Simulation summary

Task: estimate the transition-state theory on optB88-vdW//r2SCAN+rVV10 result for the reaction SiH2(NEt2)2 → C8H21N2Si* + H* (by C-H scission; SiH2(NEt2)2 = bis(diethylamino)silane) at a full inhibitor layer of aniline (bound by aniline → C6H6N* + ½ H2; 5.4 per nm²) on bare Cu(111) (1.48 nm² cell, gas at 10 Pa) (remark: not checked against measurements; a surface atom is drawn up, over an unknown barrier; from a constrained structure, not a true saddle; the final products' energy is unknown; with estimated vibrations).
Answer: log10 of the net rate per site in s⁻¹ at 150 °C, ignoring competing reactions -23.3, log10 of the net rate per site in s⁻¹ at 250 °C, ignoring competing reactions -19.4 and log10 of the net rate per site in s⁻¹ at 350 °C, ignoring competing reactions -16.7

Q: What does transition-state theory on HSE06-D3(BJ)//r2SCAN+rVV10 give for the reaction O-H* + AlH3(NMe3) → O-AlH2(NMe3)* + H2 (AlH3(NMe3) = trihydrido(trimethylamine)aluminium) on amorphous SiO$_2$ film surface with an areal OH density of 4.1/nm² (surface cell area 1.45 nm², p = 10 Pa) (remark: r2SCAN+rVV10 missed its lab check on sticking probabilities; one patch of a glass that a learned potential made; the slab has a lower form)?
A: The log10 of the net rate per site in s⁻¹ at 150 °C, ignoring competing reactions is 4.4, the log10 of the net rate per site in s⁻¹ at 250 °C, ignoring competing reactions is 4.4, the log10 of the net rate per site in s⁻¹ at 350 °C, ignoring competing reactions is 4.3 and the log10 of the net rate per site in s⁻¹ at 450 °C, ignoring competing reactions is 4.1.